CaPbO2S [P4mm, tetragonal]
functional: HSE06
remark: doubtful
computed direct band gap: 0.465 eV